Simulation summary

K2NiF4-type Sr2TiO4 (+4.5% [100]/[001] shear strain) was studied in rigid-ion Morse (force field), where its strain energy per atom equals 4.239 meV/atom and its shear stress equals 2.180 GPa.
ZrScRh10 (No. 12) (under uniaxial strain of -2.25% in the [100] direction) was studied in PET-OMAD-S (machine-learned potential), where its strain energy per atom equals 5.639 meV/atom and its σ (uniaxial, tension positive) equals -5.558 GPa.
YScIn2N4 (No. 123) (+2.4% (001) biaxial strain) was studied in rSCAN, where its strain energy per atom equals 14.24 meV/atom and its ⟨σ_∥⟩ (tension positive) equals 6.934 GPa.
β-Si3N4 (P63/m) (+0.5% biaxial strain in the (0001) plane) was studied in LDA, where its strain energy per atom equals 0.901 meV/atom and its ⟨σ_∥⟩ (tension positive) equals 2.806 GPa.
TiGeO4 (No. 119) (+1% (001) biaxial strain) was studied in rigid-ion Morse (force field), where its strain energy per atom equals 2.251 meV/atom and its ⟨σ_∥⟩ (tension positive) equals 3.316 GPa.
CaClI (C2/m) (-1.5% uniaxial strain along [001]) was studied in rVV10, where its strain energy per atom equals 0.748 meV/atom and its σ (uniaxial, tension positive) equals -0.470 GPa.
Within r2SCAN-L, Al4NAs3 (No. 38) (+2% (010) biaxial strain) is found to have a strain energy per atom of 7.195 meV/atom and a ⟨σ_∥⟩ (tension positive) of 3.067 GPa.
ordered Cd0.25Zn0.75O (No. 115) (under uniaxial strain of +1% in the [001] direction) was studied in r2SCAN, where its strain energy per atom equals 0.199 meV/atom and its σ (uniaxial, tension positive) equals 0.509 GPa.
wurtzite MgTe (under uniaxial strain of -2% in the [11-20] direction) was studied in BLYP, where its strain energy per atom equals 1.793 meV/atom and its σ (uniaxial, tension positive) equals -0.803 GPa.
Within rev-vdW-DF2, AgHg2InSe4 (No. 121) (-3% (001) biaxial strain) is found to have a strain energy per atom of 5.479 meV/atom and a ⟨σ_∥⟩ (tension positive) of -1.013 GPa.
ZnAl2SnO6 (No. 164) (+0.8% (0001) biaxial strain) was studied in rev-vdW-DF2, where its strain energy per atom equals 1.333 meV/atom and its ⟨σ_∥⟩ (tension positive) equals 2.296 GPa.
Ba4SeS2Te (Pmmm) (+0.5% uniaxial strain along [001]) was studied in PBEsol, where its strain energy per atom equals 0.131 meV/atom and its σ (uniaxial, tension positive) equals 0.239 GPa.
Within LDA, wurtzite BP (under uniaxial strain of +0.8% in the [11-20] direction) is found to have a strain energy per atom of 0.868 meV/atom and a σ (uniaxial, tension positive) of 3.261 GPa.
Within PBEsol, NaBi2TaO6 (No. 146) (-3% (10-10) biaxial strain) is found to have a strain energy per atom of 7.270 meV/atom and a ⟨σ_∥⟩ (tension positive) of -2.828 GPa.
Within optB88-vdW, TlCdRhCl6 (No. 149) (+0.5% (10-10) biaxial strain) is found to have a strain energy per atom of 0.192 meV/atom and a ⟨σ_∥⟩ (tension positive) of 0.132 GPa.
ordered In0.5Ga0.5N (No. 122) (+1% (001) biaxial strain) was studied in GFN1-xTB (tight binding), where its strain energy per atom equals 1.102 meV/atom and its ⟨σ_∥⟩ (tension positive) equals 1.164 GPa.
BeHF (I212121) (-2% biaxial strain in the (100) plane) was studied in r2SCAN, where its strain energy per atom equals 1.868 meV/atom and its ⟨σ_∥⟩ (tension positive) equals -1.484 GPa.
rhombohedral graphite (C) (R-3m) (-2% uniaxial strain along [11-20]) was studied in r2SCAN+rVV10, where its strain energy per atom equals 12.14 meV/atom and its σ (uniaxial, tension positive) equals -22.64 GPa.
RbTcF6 (Fm-3m) (+1% biaxial strain in the (110) plane) was studied in PET-OMat-S (machine-learned potential), where its strain energy per atom equals 0.337 meV/atom and its ⟨σ_∥⟩ (tension positive) equals 0.179 GPa.
Within r2SCAN, CsCdTlCl6 (P312) (-0.75% biaxial strain in the (0001) plane) is found to have a strain energy per atom of 0.369 meV/atom and a ⟨σ_∥⟩ (tension positive) of -0.226 GPa.
Within MACE-MPA-0 (machine-learned potential), Sr2Sb2O2S3 (No. 12) (biaxially strained by +2.4% in the (001) plane, cell otherwise fixed) is found to have a strain energy per atom of 8.395 meV/atom and a ⟨σ_∥⟩ (tension positive) of 2.353 GPa.
Within PET-OMat-S+D3(BJ) (machine-learned potential), YScN2 (No. 59) (-0.75% (001) biaxial strain) is found to have a strain energy per atom of 1.831 meV/atom and a ⟨σ_∥⟩ (tension positive) of -3.089 GPa.
Pb4SnS4Se (No. 166) (+2% (0001) biaxial strain) was studied in PBEsol, where its strain energy per atom equals 5.030 meV/atom and its ⟨σ_∥⟩ (tension positive) equals 1.541 GPa.
high-temperature hexagonal BaAl2O4 (under uniaxial strain of -1.5% in the [1-100] direction) was studied in r2SCAN+rVV10, where its strain energy per atom equals 1.189 meV/atom and its σ (uniaxial, tension positive) equals -1.724 GPa.
ordered Mg0.75Zn0.25O (No. 47) (+1.2% (001) biaxial strain) was studied in r2SCAN, where its strain energy per atom equals 3.016 meV/atom and its ⟨σ_∥⟩ (tension positive) equals 4.463 GPa.
zinc-blende ZnS (F-43m) (-1% uniaxial strain along [001]) was studied in PBEsol+U+D3(BJ)-ATM, where its strain energy per atom equals 0.330 meV/atom and its σ (uniaxial, tension positive) equals -0.550 GPa.
Cd4ZnSeTe4 (I-4m2) (-2.25% biaxial strain in the (001) plane) was studied in Stillinger-Weber (force field), where its strain energy per atom equals 7.245 meV/atom and its ⟨σ_∥⟩ (tension positive) equals -1.639 GPa.
ordered AlP0.5As0.5 (No. 160) (+1.5% (0001) biaxial strain) was studied in LDA, where its strain energy per atom equals 5.162 meV/atom and its ⟨σ_∥⟩ (tension positive) equals 2.518 GPa.
chalcopyrite BeSiN2 (I-42d) (+2% biaxial strain in the (110) plane) was studied in r2SCAN, where its strain energy per atom equals 11.45 meV/atom and its ⟨σ_∥⟩ (tension positive) equals 11.00 GPa.
Ba4Ge3O10 (No. 139) (under uniaxial strain of -0.75% in the [110] direction) was studied in PBEsol, where its strain energy per atom equals 0.581 meV/atom and its σ (uniaxial, tension positive) equals -1.918 GPa.
Tl2SiSe3 (No. 2) (-2.4% (001) biaxial strain) was studied in PBEsol, where its strain energy per atom equals 3.710 meV/atom and its ⟨σ_∥⟩ (tension positive) equals -0.948 GPa.
Cu2InGaTe4 (I-4) (+0.75% biaxial strain in the (110) plane) was studied in PBEsol, where its strain energy per atom equals 0.966 meV/atom and its ⟨σ_∥⟩ (tension positive) equals 0.729 GPa.